Simulation summary

Formula	Symmetry	Case	Method	Remark	Result
In4SeS3	-	two-dimensional crystal	PBEsol	doubtful	electron affinity χ 4.37 eV
HfSn2SiO8	Immm	(010) surface, 9.8 Å film	r2SCAN+D3(BJ)	-	ionisation energy 6.78 eV